| compound | symmetry | case | functional | remark | result |
|---|---|---|---|---|---|
| cluster of 4 cobalt atoms on the otherwise adsorbate-free (110) face of rutile TiO2 | - | most stable configuration found, no reaction with the surface | DFT-PBEsol | the same calculation in r2SCAN+rVV10 missed its lab check; includes a change of depth between the clusters; depends on the slab's thickness | splitting energy into 2-atom + 2-atom adsorbed clusters -0.23 eV |
| BN | F-43m | vacancy of B next to interstitial H, charge -1, spin 1/2, about Cs symmetry, nucleus: B with 4 N at 1.52 to 1.58 Å, 1.52 Å from the atom with the most spin | DD-PBE0 on HSE06 geometries | - | isotropic hyperfine parameter a for ¹¹B -18.6 MHz; dipolar hyperfine coupling T of ¹¹B (A∥ = a_iso + 2T) 2.58 MHz; boron-11 quadrupole coupling constant (QCC) 0.44 MHz; spin density integrated over the atom's Voronoi cell -0.008 electrons |
| BAs | F-43m, cubic | Y on B's site at the coherent twin boundary on (111), rotation twin, charge state 0, relative to the same site in the bulk | HSE06 on r2SCAN geometries (VASP) | not checked against measurements | site energy at 1.1 Å from the fault center toward the anion face (hexagonal stacking) 0.037 eV; relative energy of the site with local cubic stacking 1.7 Å from the fault midplane on the cation-face side -0.214 eV |
| non-crystalline In-Zn oxide of metal composition In:Zn = 1:5 | - | Zn atom (bonded to 4 O; 3.06 Å from the defect) at an O vacancy (charge +2; the missing O was bonded to 4 Zn; nearest metals Zn at 2.1 Å, Zn at 2.4 Å, Zn at 2.5 Å, Zn at 3.1 Å and Zn at 3.2 Å) | LAK on r2SCAN geometries | such values missed their lab check; a learned potential made the glass; includes a lasting rearrangement of the glass | nuclear quadrupole coupling constant C_Q of ⁶⁷Zn 24.5 MHz |
| hydroxylated (-111)-oriented monoclinic HfO2 surface with 2.3 × 10¹⁴ terminal and 2.3 × 10¹⁴ bridging OH per cm² | - | band of the symmetric C-H stretch of CH3 bonded to C (mixed with the symmetric C-H stretch of CH2 bonded to two C; one mode per cell) at the reacting site after the step O-H* + Si(nPr)Cl3 → O-Si(nPr)Cl2* + HCl, A_cell = 1.3 nm² | r2SCAN+rVV10 | not checked against measurements; the product may have lower forms | surface-normal component of the infrared intensity per cell 14 km/mol |
| reaction Ir(C2H4)2(acac)* → Ir(C2H4)(acac)* + C2H4* on Ir(111) precovered with 15.5 Zn per nm² | - | 1.61 nm² cell, acac: acetylacetonate | RPBE//rev-vdW-DF2 | - | apparent activation energy relative to the gas-phase reactant 1.91 eV |
| ZnInGaO4 | R3m, rhombohedral | Gd_Zn defect, modeled as ordered, charge state q = +1 | DFT-HSE06 | its small supercell probably lowers the symmetry | distance between Gd and its nearest O neighbour 2.14 Å; Gd–O stretching force constant for the nearest O atom 10.7 eV/Å²; d(Gd–O) for the 2nd–4th nearest O atoms 2.15 Å; Gd–O stretching force constant for the 2nd to 4th nearest O atoms 10.1 eV/Å²; 5th shortest Gd–O interatomic distance 2.43 Å; Gd–O stretching force constant for the 5th nearest O atom 1.4 eV/Å² |
| Si-I | - | Zn_Si–Co_i complex, charge -1, spin 1, about C3v symmetry, nucleus: Co with 1 Zn at 2.40 Å and 9 Si at 2.48 to 2.78 Å, part of the defect and with the most spin | DD-PBE0 on HSE06 geometries | not checked against measurements | cobalt-59 electric quadrupole coupling constant eQV_zz/h 14.7 MHz |
| P on In's site near the interface of pseudomorphic In0.5Ga0.5As on InP(001) | - | 1.0 Å into the InP from interface 1, at a site bonded to 2 As + 2 P | TASK | one site in one model; shallow levels aren't counted | stable charge state q at EF = EV (In0.5Ga0.5As) 2 e; favored charge state under n-type-limit conditions, EF = EC of In0.5Ga0.5As 0.00 e |
| amorphous In-Ga oxide (In:Ga = 3:1) | - | O atom (bonded to 2 In and 1 Ga; 2.56 Å from the defect) at an O vacancy (charge +2; the missing O was bonded to 3 In and 1 Ga; nearest metals Ga at 2.0 Å, In at 2.3 Å, In at 2.7 Å, In at 2.8 Å and In at 3.1 Å) | DFT-r2SCAN | not checked against measurements; a learned potential made the glass; without the cell's charged background, about 0.2 eV higher per unit of positive charge; with the core hole its sign may differ | O 1s binding energy shift without final-state effects, relative to the O average in the defect-free film 0.31 eV; change in the atom's initial-state O 1s binding energy on introducing the defect 0.59 eV |
| ScF3(100) surface at a six-coordinate site | - | reaction Sc* + 3 F* + 3 H(Me2amd)(g) → Sc vacancy + Sc(Me2amd)3(g) + 3 HF(g) (Me2amd = N,N'-dimethylacetamidinate) at a top Sc atom (originally bonded to 6 F), A = 1.62 nm² per surface cell | ωB97M-V//r2SCAN+rVV10 | r2SCAN+rVV10 missed its lab check on which materials etch; includes a rearrangement of the surface; the vacancy's form may be peculiar to r2SCAN+rVV10 | overall reaction energy, normalised to the number of atoms removed 5.56 eV |
| hydroxylated monoclinic ZrO2(001) surface bearing 7.5 bridging OH/nm², after 3.7 OH/nm² were substituted by F | - | reaction OH(surface) + HF(g) → F(surface) + H2O(g), A = 1.07 nm² per surface cell | r2SCAN+rVV10 | not checked against measurements | mean energy of reaction for building up this coverage from zero -0.48 eV; mean ΔE_rxn from 1.9 nm⁻² up to this coverage -0.47 eV |
| a Si dangling bond (backed by three O) with added SH near the interface of SiO2 on Si0.5Ge0.5(001) strained to Si | - | 3.2 Å into the amorphous SiO2 from interface 2 | HISS | one site in one model; shallow levels aren't counted; a lower structure may be missing; its depth differs with its charge | stable charge state across the Si0.5Ge0.5 band gap 0.00 e |
| V2N | P-31m | C migration by the interstitial mechanism, on the way C takes a site of N and pushes that atom out, in the fastest direction, along [001], under 1 bar each of CH4 and H2, as if the solution stayed dilute and no compound formed | r2SCAN+rVV10 + harmonic transition-state theory on rescaled r2SCAN geometries and vibrations | not checked against measurements; the lowest interstitial has a host atom off its site, which may take a high barrier to reach; in the undisturbed crystal it would dissolve less, bind to vacancies more strongly and perhaps move faster; one saddle of the network is mostly a move of host atoms, with an assumed prefactor; beyond the dilute limit, so only a formal value | base-10 logarithm of the permeability in atoms per meter per second at 400 °C 2.6; base-10 logarithm of the permeability in atoms per meter per second at 800 °C 12.1 |
| 4H-SiC | P63mc, hexagonal | S_C–N_i complex, ground-state configuration in each charge state | DFT-HSE06 | not checked against measurements | min eig(Pij), elastic dipole tensor, q = -1, EF − E_VBM = 0 (positive for expansion) 25.7 eV; intermediate principal value of the force dipole tensor (elastic dipole, positive for dilation of the crystal) in the -1 charge state, EF at the valence band top 27.5 eV; elastic dipole tensor, max. principal value (q = -1, EF at VBM, > 0 for expansion) 36.6 eV |
| InN(0001) 2×2 (N adatoms, H-covered) | - | reaction NH2(g) + H* → NH3(g) (abstraction by a radical) at a surface N adatom, lateral cell area of 1.30 nm² | rev-vdW-DF2//r2SCAN+rVV10 | not checked against measurements | E_rxn (separated products vs. separated reactants) -0.20 eV; energy change from separated reactants to products still adsorbed on the surface -0.87 eV; energy required to desorb the gaseous product 0.66 eV |